DFT results

Fm-3m ZrN(100) on Cmcm NbB(010); r²SCAN+rVV10; work of separation 5.59 J/m²; shortest distance across 2.21 Å; contact potential -1.94 eV